DFT results

With r2SCAN+U+rVV10, we obtain for C7H11NNiO8 (P-1, No. 2) an electron DOS mass mde of 3.3 m₀, a conduction band effective density of states Nc at 300 K of 1.5e+20 cm⁻³, an E(next same-spin CB) − E(lowest CB) of 0.01 eV, an energy of the opposite-spin conduction band minimum above the CBM of 0.03 eV, an effective mass (holes) of 35 m₀ and a density-of-states mass md* for holes of 8.8 m₀.

Calculations on BaLaAgS3 (Pnma, No. 62) with r2SCAN+rVV10 yield an electron DOS mass mde of 0.89 m₀, a conduction band effective density of states Nc at 300 K of 2.1e+19 cm⁻³, a CB1–CB2 separation of 0.19 eV, an effective mass (holes) of 1.3 m₀, a density-of-states mass md* for holes of 1.5 m₀ and a valence-band effective DOS at 300 K of 4.6e+19 cm⁻³.

Calculations on BaLaAsO (Pmc21, No. 26) with r2SCAN+rVV10 yield an electron DOS mass mde of 0.39 m₀, a conduction band effective density of states Nc at 300 K of 6e+18 cm⁻³, a CB1–CB2 separation of 0.85 eV, an effective mass (holes) of 0.37 m₀, a density-of-states mass md* for holes of 1.0 m₀ and a valence-band effective DOS at 300 K of 2.7e+19 cm⁻³.

With r²SCAN, we obtain for MgZnSeS (R3m, No. 160) an electron DOS mass mde of 0.18 m₀, a conduction band effective density of states Nc at 300 K of 2e+18 cm⁻³, a CB1–CB2 separation of 1.58 eV, an effective mass (holes) of 0.78 m₀, a density-of-states mass md* for holes of 2.1 m₀ and a valence-band effective DOS at 300 K of 7.4e+19 cm⁻³.

With r2SCAN+rVV10, we obtain for Nd2Br3 (C2/m, No. 12) an electron DOS mass mde of 2.2 m₀, a conduction band effective density of states Nc at 300 K of 8e+19 cm⁻³, a CB1–CB2 separation of 0.14 eV, an effective mass (holes) of 3.1 m₀, a density-of-states mass md* for holes of 4.1 m₀ and a valence-band effective DOS at 300 K of 2.1e+20 cm⁻³.

Calculations on β-mercuric peroxide with r2SCAN+rVV10 yield an electron DOS mass mde of 0.96 m₀, a conduction band effective density of states Nc at 300 K of 2.4e+19 cm⁻³, a CB1–CB2 separation of 1.65 eV, an effective mass (holes) of 1.1 m₀, a density-of-states mass md* for holes of 1.4 m₀ and a valence-band effective DOS at 300 K of 4.2e+19 cm⁻³.

With r2SCAN+rVV10, we obtain for C9H10 (P21/c, No. 14) an electron DOS mass mde of 3.3 m₀, a conduction band effective density of states Nc at 300 K of 1.5e+20 cm⁻³, a CB1–CB2 separation of 0.00 eV, an effective mass (holes) of 4.7 m₀, a density-of-states mass md* for holes of 6.5 m₀ and a valence-band effective DOS at 300 K of 4.2e+20 cm⁻³.

Calculations on CuPuCl4 (C2/c, No. 15) with r2SCAN+rVV10 yield an electron DOS mass mde of 7.3 m₀, a conduction band effective density of states Nc at 300 K of 5e+20 cm⁻³, an E(next same-spin CB) − E(lowest CB) of 0.00 eV, an energy of the opposite-spin conduction band minimum above the CBM of 1.59 eV, an effective mass (holes) of 36 m₀ and a density-of-states mass md* for holes of 13 m₀.

With r2SCAN+rVV10, we obtain for C7H9NOS (P21/c) an electron DOS mass mde of 4.3 m₀, a conduction band effective density of states Nc at 300 K of 2.2e+20 cm⁻³, a CB1–CB2 separation of 0.00 eV, an effective mass (holes) of 9.5 m₀, a density-of-states mass md* for holes of 14 m₀ and a valence-band effective DOS at 300 K of 1.3e+21 cm⁻³.

With r2SCAN+rVV10, we obtain for Na2CdTeS (P3m1, No. 156) an electron DOS mass mde of 0.17 m₀, a conduction band effective density of states Nc at 300 K of 1.7e+18 cm⁻³, a CB1–CB2 separation of 1.67 eV, an effective mass (holes) of 1.2 m₀, a density-of-states mass md* for holes of 2.0 m₀ and a valence-band effective DOS at 300 K of 6.9e+19 cm⁻³.

Calculations on CoRe2O8 (P-3m1, No. 164) with r2SCAN+U+rVV10 yield an electron DOS mass mde of 5.4 m₀, a conduction band effective density of states Nc at 300 K of 3.1e+20 cm⁻³, an E(next same-spin CB) − E(lowest CB) of 0.28 eV, an energy of the opposite-spin conduction band minimum above the CBM of 0.35 eV, an effective mass (holes) of 5.1 m₀ and a density-of-states mass md* for holes of 5.9 m₀.

With r²SCAN, we obtain for Sr2CeTcO6 (P21/c, No. 14) an electron DOS mass mde of 45 m₀, a conduction band effective density of states Nc at 300 K of 7.6e+21 cm⁻³, an E(next same-spin CB) − E(lowest CB) of 0.02 eV, an effective mass (holes) of 2.1 m₀, a density-of-states mass md* for holes of 3.6 m₀ and a valence-band effective DOS at 300 K of 1.7e+20 cm⁻³.